According to DD-r²SCANH with spin-orbit coupling, MgCoRhO4 (Imma) has an excess of the least direct gap over the band gap by DD-r2SCANH of 0.00 eV.

At the DD-r²SCANH with spin-orbit coupling level, TeO2 (I41/a) shows an excess of the least direct gap over the band gap by DD-r2SCANH of 0.13 eV.

According to DD-r²SCANH with spin-orbit coupling, Cs2MoSe4 (Pnma) has an excess of the least direct gap over the band gap by DD-r2SCANH of 0.00 eV.

According to DD-r²SCANH with spin-orbit coupling, Cs2TlInCl6 (P21/c) has an excess of the least direct gap over the band gap by DD-r2SCANH of 0.61 eV.